hybrid DFT (HSE06) gives orthorhombic RuMo2Nb3 (Cmmm, #65) (remark: doubtful: it includes the strain energy of another functional's geometry) a formation energy of -0.3 eV atom⁻¹. DFT (r2SCAN) predicts that orthorhombic NbTaTi2O8 (Immm, #71) has a D(E) averaged from about 0.4 eV below to about 0.4 eV above E_F of 0.379 states/eV per atom, a spin polarization ratio near the Fermi energy of 73.57 % and a maximum local spin moment of 0.508 μB. DFT (r2SCAN) gives a neutral Si vacancy (next to 4 Mo, 1 Nb and 5 Si) in NbMo2Si6 (C222) (36-atom cell) an average outward displacement of the defect's nearest neighbors of -0.048 Å and a maximum host-atom displacement of 0.211 Å. DFT-PBEsol predicts that tetragonal InAu4Sc5 (P4/mmm, #123) has a lowest ω_opt(Γ) (< 0 if imaginary) of 40.37 1/cm. HISS gives cubic USb (Fm-3m, #225) a magnetic moment per atom of 1.5 μB per atom. DFT (r2SCAN) predicts that As substituting for Ru in B2 RuAl (Pm-3m) (12.5% As) has an a of 3.007 Å, an avg. dopant–NN distance (8 neighbors) of 2.709 Å and a volumetric strain based on volume per atom of 2.516 %. DFT (LDA) predicts that orthorhombic ordered CdS0.2Se0.8 (Immm, #71) has a calculated band gap E_g of 0.0 eV. DFT-PBEsol gives Cu_Ta (7-fold site) in orthorhombic Ta3B4 (Immm, #71) (1 in 15) a substitutional energy of 2.7 eV. PBEsol+DMFT predicts that MnRuCoGa (F-43m) has a maximum long-time d-shell magnetic moment in the paramagnetic phase of 3.116 μB and a max. instantaneous d moment of 3.378 μB. DFT (r2SCAN) predicts that neutral V_S (site 2 of 3) in rhombohedral Sn3HfS7Se (R3m, #160) (24-atom cell) has a calculated largest energy gap near the Fermi level of 0.563 eV and a calculated highest occupied to lowest unoccupied eigenvalue gap of 0.563 eV. DFT-PBEsol predicts that neutral Pt_S (next to 1 Pt and 1 S) in triclinic PtBaS6 (P-1, #2) (24-atom cell) has a calculated largest energy gap near the Fermi level of 0.718 eV and a calculated highest occupied to lowest unoccupied eigenvalue gap of 0.718 eV. HSEsol predicts that the orthorhombic TiRb2F5(010) surface (Immm, #71) (6.3 Å film) (remark: doubtful: this k-mesh is coarse for a metal) has an ionization energy of 3.7 eV. hybrid DFT (HSE06) predicts that the cubic GaFeMn2(110) surface (Fm-3m, #225) (8.2 Å film) has a magnetic moment per atom of 2.5 μB per atom. rev-vdW-DF2 predicts that Ga_Ge in tetragonal Al4Pt3Sr2Ge (P-4m2, #115) (1 in 4) has a D(E) averaged from about 0.4 eV below to about 0.4 eV above E_F of 0.485 states/eV per atom. DFT (LDA) predicts that a sheet of MoVSeTe3 (C2/m) (2 layers) has a calculated band gap E_g of 0.0 eV. DFT (r2SCAN) predicts that CeHg3 (P63/mmc) (remark: doubtful) has a formation energy of -0.4 eV atom⁻¹.